Computed values

gas-phase dissociation SnEt2Cl → SnEtCl + C2H5 by B2GP-PLYP-D3(BJ)//ωB97X-D3(BJ) (remark: not checked against measurements) -> bond dissociation energy at 0 K 1.18 eV
gas-phase dissociative electron attachment e⁻ + Zr(OtBu)3 → Zr(OtBu)2 + OtBu⁻ by B2GP-PLYP-D3(BJ)//ωB97X-D3(BJ) (remark: not checked against measurements) -> thermochemical threshold energy at 0 K 3.62 eV
wurtzite-structure GaN with 8.33% of its cation sites occupied by Dy, stress-free, one Ga44Dy4N48 SQS, homogeneous ferroelectric reversal along the path through the layered-hexagonal nonpolar reference by DFT-LDA (remark: not checked against measurements) -> switching barrier 410.2 meV per formula unit, energy of the reversed state relative to the start, with the dopants left in place 0.3 meV per formula unit, spontaneous polarization (half the charge switched along c) 129.9 μC/cm²
AlAs, substitutional vanadium on the Al site by DD-RSH-CAM (remark: this method missed its lab check on levels) -> zero phonon line (hole capture at charge -1) 1.55 eV, relaxation energy (hole capture at charge -1) 0.24 eV, mean phonon energy (hole capture at charge -1) 34 meV, lower bound on the Huang Rhys factor (hole capture at charge -1) 7.2, classical barrier to nonradiative capture (hole capture at charge -1) 1.77 eV, emission peak if radiative (hole capture at charge -1) 1.31 eV
neutral Be atom interacting with a neutral Ga atom in vacuum, Ga → Be (at rest), vs. E_lab, classical scattering on the repulsive part of V(r), lowest state found by scalar-relativistic r2SCAN (remark: not checked against measurements) -> nuclear stopping cross section (at 874 eV) 330 eV Å², nuclear stopping cross section (at 2621 eV) 520 eV Å², nuclear stopping cross section (at 8737 eV) 726 eV Å², nuclear stopping cross section (at 26210 eV) 850 eV Å²
ZrCuGeAs (P4/nmm), r²SCAN geometry by HSE06 + Boltzmann transport with a constant mean free path (remark: the same calculation in r2SCAN missed its lab check; so anisotropic that a polycrystal's value can lie far from the mean) -> apparent carrier density from the size of the mean Hall coefficient at 295 K 0.485 ×10²² cm⁻³, Hall mobility at 295 K per nm of mean free path 3.35 cm²/(V s)
diamond-cubic Ge (Fd-3m), Mg on Ge's site, at the measured lattice, charge -2, atom: Ge with 3 Ge at 2.42 to 2.43 Å and 1 Mg at 2.50 Å, 2.5 Å from the defect by r2SCAN ΔSCF (remark: such values missed their lab check; one k-point can split like atoms by about 0.3 eV) -> core-level Ge 2p binding-energy shift (relative to the perfect crystal) -1.15 eV, initial-state part of the Ge 2p shift (relative to the perfect crystal) -1.12 eV, final-state (screening) part of the Ge 2p shift (relative to the perfect crystal) -0.03 eV
In-Zn-O in the amorphous phase (In:Zn at. ratio 1:5), O atom (bonded to 4 Zn; 3.21 Å from the defect) (the higher in coupling of 2 such) at an O vacancy (charge 0; the missing O was bonded to 4 Zn; nearest metals Zn at 1.7 Å, Zn at 1.9 Å, Zn at 2.1 Å, Zn at 2.8 Å and Zn at 2.9 Å) by LAK on r2SCAN geometries (remark: such values missed their lab check; a learned potential made the glass; it may ionize in a larger cell) -> quadrupole coupling C_Q of ¹⁷O 1.52 MHz
amorphous Si3N4 with 4.3 NH2 and 4.3 NH per nm², CF3COOH adsorbed, 1.16 nm² cell, gas at 10 Pa by transition-state theory on rev-vdW-DF2//r2SCAN+rVV10 (remark: not checked against measurements; one patch of a glass that a learned potential made; the slab has a lower form) -> log10 of the equilibrium fractional coverage by the intact molecule, ignoring reactions (250 °C) -5.5
bare tungsten(110), reaction C3H9Si* + H2O → C3H10OSi + H* at a full inhibitor layer of chlorotrimethylsilane (bound by SiMe3Cl → SiC3H9* + Cl*; 2.0 per nm²), 1.48 nm² periodic slab model by rev-vdW-DF2//r2SCAN+rVV10 (remark: r2SCAN+rVV10 missed its lab check on layers' densities and losses; a higher saddle may lie on the way; includes a rearrangement of the surface) -> activation barrier (from the adsorbed state) 0.67 eV
MoSi2 (I4/mmm), Sn on Mo's site, rich limits set by the pure elements or spontaneous vacancies, ignoring other compounds by PBEsol on r2SCAN geometries (remark: not checked against measurements; may not be converged with the cell's size) -> solution energy (Mo-rich, Sn from bulk Sn) 5.94 eV, solution energy (Si-rich, Sn from bulk Sn) 4.14 eV
trigonal Te (P3_121), B_{Te} defect, atoms exchanged with reservoirs of the pure elements by rev-vdW-DF2 with HSE06 band edges (remark: an unsure finite-size correction; not checked against measurements) -> formation energy with Fermi level in mid gap 2.46 eV, most stable charge with Fermi level in mid gap -1 e